At the PBEsol on r2SCAN+rVV10 geometries level, an isolated slab with 8 metal-atom layers built from bulk ferroelectric Pca21 HfO₂ in the (011) orientation (polar along c, each face carrying 1 × 2 Cl in place of 1 O per 37 Å²) (remark: not checked against measurements) shows an energy of the crystal that it was cut from relative to the bulk monoclinic (P21/c) phase of 60.0 meV per cation.
At the HSE06 on r2SCAN+rVV10 geometries level, a t-ZrO₂ (112) slab in vacuum (P42/nmc, 8 cation layers) (Miller indices based on a 3.6 × 3.6 × 5.2 Å unit cell, replacement of 3 O with 2 N, 1 such per 37 Å² cell on each surface) (remark: not checked against measurements) shows an energy of the crystal that it was cut from relative to the bulk monoclinic (P21/c) phase of 95.3 meV per cation.